DFT results

compound	space group	theory	remark	result
triclinic K₂GeSe₃	P1̄	perturbation theory (r2SCAN)	-	high-frequency dielectric constant used as input to AMSET 4.2
tetragonal Al₄SnSb₂Te	I4̄2m	AMSET without the carriers' screening of phonons (r2SCAN's bands fitted to HSE06's, with spin-orbit coupling)	-	p-type carrier mobility at 300 K computed with AMSET 302 cm²/Vs; p-type PF_max (AMSET, 300 K) 17.8 μW/(cm K²); AMSET thermopower at 300 K for 10¹⁹ cm⁻³ hole doping 264 μV/K; p-type zT_max at 300 K for an assumed κ_lat 0.40; AMSET hole mobility along the second-best axis at 300 K 299 cm²/Vs; hole POP scattering rate at 300 K (undoped crystal) 10.6 per ps
monoclinic K₂Sb₄S₇	C2/c	r2SCAN, of the electrons alone, at long wavelengths	-	optical anisotropy Δn 0.385; real part of the refractive index 2.564
orthorhombic LiCrVO₄	Imma	r2SCAN+U	the magnetic order is undecided	magnetic moment per atom 0.00 μ_B/atom